Calculated properties

reaction Ir(acac)3* + O* → Ir(acac)2* + CH3C(O)2CHC(CH3)O* on Ir(111), acac: acetylacetonate
functional: optB88-vdW//rev-vdW-DF2
remark: this method puts whole depositions too far uphill
Δ_rE for separately adsorbed species: -0.85 eV

surface dissociation step AlHI* + * → AlH* + I* on Al/Sc-terminated Al₃Sc(111)
functional: optB88-vdW//rev-vdW-DF2
remark: this method puts whole depositions too far uphill
Δ_rE for separately adsorbed species: -0.12 eV

formation of cyclo[CH₂CH₂CH₂CH₂CH₂CH]* and H* from cyclo[CH₂CH₂CH₂CH₂CH₂CH₂]* on the Mo(110) facet
functional: r²SCAN+rVV10//rev-vdW-DF2
remark: not checked against measurements
Δ_rE for separately adsorbed species: -0.45 eV

reaction Ru(dmpd)* → Ru(CH3C(CH)CHC(CH2)CH3)* + H* on Ru(0001), dmpd: 2,4-dimethylpentadienyl
functional: r²SCAN+rVV10//rev-vdW-DF2
remark: this method puts whole depositions too far uphill
Δ_rE for separately adsorbed species: -0.34 eV

amorphous HfO₂ with 6.7 OH/nm², reaction O-H* + RuCpEt(CO)2 → O-RuEt(CO)2* + CpH (RuCpEt(CO)2 = dicarbonyl(cyclopentadienyl)(ethyl)ruthenium), lateral cell area: 1.19 nm²
functional: ωB97M-V//r²SCAN+rVV10
remark: not checked against measurements; one patch of a glass that a learned potential made
adsorbed-product state energy with respect to the isolated reactants: -0.30 eV
overall reaction energy, separated reactants to separated products: 0.52 eV
reaction energy between isolated reactants and isolated products, surface annealed: 0.27 eV
desorption energy E_des of the gas-phase product: 0.83 eV

reaction Mo((CH3)3CN)2(N(CH3)2)* → Mo((CH3)3CN)2* + N(CH3)2* on Si-terminated tetragonal MoSi2(112)
functional: r²SCAN+rVV10//rev-vdW-DF2
remark: this method puts whole depositions too far uphill
Δ_rE for separately adsorbed species: -0.84 eV

a-SiOₓ (x = 1.75, Si₄₀O₇₀ model), reaction Si-Si + HF → Si-F + H-Si of one molecule with one Si-Si bond, at one representative 2.32 Å bond, attacked Si coordinated to 3 O and 1 Si, leaving Si coordinated to 2 O and 2 Si at 106°, 106° and 117° to that bond
functional: PBE0-D3(BJ) on r²SCAN+rVV10 geometries
remark: the same calculation in r2SCAN+rVV10 missed its lab check on reaction energies; the glass is a bond-switching model
overall reaction energy from the free gas molecule and guest-free glass to the product (negative if downhill): -0.46 eV

surface step Al(C₂H₅)* + H* → Al* + C₂H₆* on the Al/Rh-terminated RhAl(110) surface
functional: RPBE//rev-vdW-DF2
remark: this method puts whole depositions too far uphill
Δ_rE for separately adsorbed species: 0.69 eV

clean tungsten (110) surface, reaction Hf(NEtMe)4 → C12H31HfN4* + H* (by C-H scission; Hf(NEtMe)4 = tetrakis(ethylmethylamido)hafnium) at a full inhibitor layer of trimethoxy(propyl)silane (bound by Si(nPr)(OMe)3 → SiC5H13O2* + CH2O* + ½ H2; 2.0 per nm²), less one molecule per cell,, lateral cell area: 1.48 nm²
functional: rev-vdW-DF2//r²SCAN+rVV10
remark: not checked against measurements; the reference layer relaxed to a lower form
adsorbed-product state energy with respect to the isolated reactants: -1.28 eV

TiF₂* → TiF* + F* on C49 TiSi₂(021) (Si-terminated, a < c < b setting)
functional: rev-vdW-DF2
remark: this method puts whole depositions too far uphill; the surface itself rearranges
Δ_rE for separately adsorbed species: -0.01 eV

reaction AlH2(iPr-amd)* → AlH(iPr-amd)* + H* on Al/Ni-terminated NiAl(110), iPr-amd: N,N'-diisopropylacetamidinate
functional: rev-vdW-DF2
remark: this method puts whole depositions too far uphill
Δ_rE for separately adsorbed species: -0.17 eV

surface reaction Cu(CH₃N(CH₃)CH₂C(CH₃)O)_ads → Cu_ads + CH₃N(CH₃)CH₂C(CH₃)O_ads on Cu(111)
functional: RPBE//rev-vdW-DF2
remark: this method puts whole depositions too far uphill
Δ_rE for separately adsorbed species: 0.95 eV

amorphous SiO₂ with 4.1 OH/nm², reaction O-H* + Hf(MeCp)2Me2 → O-Hf(MeCp)2Me* + CH4 (Hf(MeCp)2Me2 = dimethylbis(methylcyclopentadienyl)hafnium) at a full inhibitor layer of (dimethylamino)trimethylsilane (bound by SiMe3(NMe2) + H* → SiC3H9* + C2H7N; 2.8 per nm²), lateral cell area: 1.45 nm²
functional: rev-vdW-DF2//r²SCAN+rVV10
remark: not checked against measurements; a spectator ligand has slipped on or left its metal; one patch of a glass that a learned potential made; the slab has a lower form
adsorbed-product state energy with respect to the isolated reactants: 1.16 eV
overall reaction energy, separated reactants to separated products: 0.72 eV

SiHI₃* → SiHI₂* + I* on the Si-terminated NbSi₂(10-12) surface
functional: optB88-vdW//rev-vdW-DF2
remark: not checked against measurements; an adsorbate has partly split
Δ_rE for separately adsorbed species: -0.66 eV

surface reaction AlCl₂_ads → AlCl_ads + Cl_ads on single-crystal Ni(111)
functional: r²SCAN+rVV10//rev-vdW-DF2
remark: this method puts whole depositions too far uphill
Δ_rE for separately adsorbed species: -0.31 eV

hydrogenated amorphous silicon nitride (SiN:H) with 20% H (modelled as Si44N62H26), reaction Si-H + H2 → Si-H + H2 of one molecule with one Si-H bond, at one 1.45 Å bond picked as typical, with the attacked Si bonded to 1 H and 3 N, and the leaving H to 1 Si
functional: r²SCAN+rVV10
remark: this method missed its lab check on reaction energies; the glass is a bond-switching model; an exchange, so it measures only a rearrangement of the glass
reaction energy E_rxn (w.r.t. the isolated molecule and bare glass, by-product outgassed, negative if downhill): 0.00 eV

step NH₂* + O* → NH* + OH* on CoSi₂(111) with Si termination
functional: RPBE//rev-vdW-DF2
remark: not checked against measurements
Δ_rE for separately adsorbed species: 0.49 eV

surface reaction CH₃CH(CH₂)NCHCNCCH₂(a) → CH₃CH(CH₂)NCHCNC(a) + CH₂(a) over Ni-terminated Ni₂Si(100) (δ phase, axes b < a < c)
functional: r²SCAN+rVV10//rev-vdW-DF2
remark: not checked against measurements
Δ_rE for separately adsorbed species: 0.43 eV

the reaction Al(CH3CH(CH2)CH3)Br* → Al(CH3CH(CH2)CH3)* + Br* on Al-terminated γ-TiAl(110)
functional: optB88-vdW//rev-vdW-DF2
remark: this method puts whole depositions too far uphill
Δ_rE for separately adsorbed species: 0.09 eV

the reaction Zr(N(CH3)2)(Cp)* → Zr(N(CH3)2)* + (Cp)* on Si-terminated ZrSi2(021) (axes c < a < b)
functional: r²SCAN+rVV10//rev-vdW-DF2
remark: this method puts whole depositions too far uphill
Δ_rE for separately adsorbed species: 1.13 eV

surface reaction CH₃C(C)(CH₃)NH₂_ads → CH₃C(C)(CH₂)NH₂_ads + H_ads on single-crystal Co(0001)
functional: r²SCAN+rVV10//rev-vdW-DF2
remark: not checked against measurements
Δ_rE for separately adsorbed species: 0.29 eV

fluorinated silica glass (SiOF) at 7 at.% F (simulated as Si₃₆F₈O₆₈), reaction Si-O + HCl → Si-Cl + H-O of one molecule with one Si-O bond, at one 1.59 Å bond picked as typical, with the attacked Si bonded to 1 F and 3 O, and the leaving O to 2 Si at an angle of 153° to the bond
functional: r²SCAN+rVV10
remark: this method missed its lab check on reaction energies; the glass is a bond-switching model; the attacked bond doesn't fully break
overall reaction energy from the free gas molecule and guest-free glass to the product (negative if downhill): 1.08 eV

amorphous Al₂O₃ with 7.2 OH/nm², reaction O-H* + Mo(NMe2)4 → O-Mo(NMe2)3* + HNMe2 (Mo(NMe2)4 = tetrakis(dimethylamido)molybdenum) at a full inhibitor layer of acetylacetone (enol) (bound by Hacac + OH* → C5H7O2* + H2O; 3.6 per nm²), lateral cell area: 1.11 nm²
functional: HSE06-D3(BJ)//r²SCAN+rVV10
remark: not checked against measurements; a surface atom is drawn up, over an unknown barrier; one patch of a glass that a learned potential made; the slab has a lower form
adsorbed-product state energy with respect to the isolated reactants: 1.56 eV
overall reaction energy, separated reactants to separated products: 0.39 eV

the reaction NH3* + O* → NH2* + OH* on Al-terminated θ-CuAl2(001)
functional: rev-vdW-DF2
remark: not checked against measurements
Δ_rE for separately adsorbed species: 0.28 eV

SiHCl₃* → SiCl₃* + H* on the Si-terminated Mo₅Si₃(110) surface
functional: RPBE//rev-vdW-DF2
remark: not checked against measurements
Δ_rE for separately adsorbed species: -0.89 eV

clean platinum (111) surface, reaction RuCp2 → C10H9Ru* + H* (by C-H scission; RuCp2 = bis(cyclopentadienyl)ruthenium), lateral cell area: 1.07 nm²
functional: rev-vdW-DF2//r²SCAN+rVV10
remark: not checked against measurements; its electronic state is in doubt
adsorbed-product state energy with respect to the isolated reactants: -1.43 eV

the reaction CCN* → CN* + C* on Co/Si-terminated CoSi(100)
functional: RPBE//rev-vdW-DF2
remark: not checked against measurements; the surface itself rearranges
Δ_rE for separately adsorbed species: 0.74 eV

SiClOC(CH₃)(CHC(CH₃)(O))_ad → acac_ad + SiCl_ad on RhSi(011) (MnP prototype, Si termination, b < a < c), acac: acetylacetonate
functional: optB88-vdW//rev-vdW-DF2
remark: not checked against measurements
Δ_rE for separately adsorbed species: 1.04 eV

clean (100) surface of TiN, etch step *NH2 + *NH → *N + NH3(g) (NH3 forming from NH2 and a neighbouring NH; once the site has reacted with 3 HCl), lateral cell area of 1.16 nm²
functional: RPBE//r²SCAN+rVV10
remark: not checked against measurements; its electronic state is in doubt; the initial surface has a lower form; the initial surface may have a lower form
reaction energy excluding product desorption: -1.71 eV

SnO₂ in non-crystalline form, reaction Sn-O + HF → Sn-F + H-O of one molecule with one Sn-O bond, one bond chosen for a low-lying TS, d(Sn–O) = 2.05 Å, ∠Sn–O–Sn = 106° and 126° from this bond, 5 O on the attacked Sn, 3 Sn on the leaving O
functional: PBE0-D3(BJ) on r²SCAN+rVV10 geometries
remark: the same calculation in r2SCAN+rVV10 missed its lab check on reaction energies; a learned potential made the glass; other bonds change too; the search is unsure in glasses with a metal; the molecule falls apart with no barrier; the attacked bond doesn't fully break
overall reaction energy from the free gas molecule and guest-free glass to the product (negative if downhill): -1.05 eV

clean InAs(110) surface, reaction N (adatom) + As (top layer) → N (top layer) + As (adatom) (an adatom's exchange into the top layer), 1.57 nm² slab cell
functional: RPBE//r²SCAN+rVV10
remark: not checked against measurements
reaction energy, E(products) − E(reactants): 0.34 eV
reaction energy into the product at the optimal site identified: 0.04 eV

the reaction CH2NH* → CHNH* + H* on Si-terminated TiSi(210) (axes b < c < a)
functional: r²SCAN+rVV10//rev-vdW-DF2
remark: not checked against measurements
Δ_rE for separately adsorbed species: 0.12 eV